First-principles data

With HSE06 ΔSCF, we obtain for a Si atom (bonded to 4 Si at 2.35 to 2.48 Å; 2.2 Å from the defect's centre; 7.6 Å into the Si from the interface) at a Si vacancy (charge -1; spin moment 1 μB; 8.8 Å into the Si from the interface) in a stack of Si(001)–SiO2 interface model 3 (remark: atoms' shifts narrowly missed their lab check; one small model of the interface; the mean of any spin-split line; atoms move off their sites; the frozen core made Si's shifts 12% too large in test molecules) a Si 2p binding energy shift with respect to the same atom without the defect of -0.47 eV.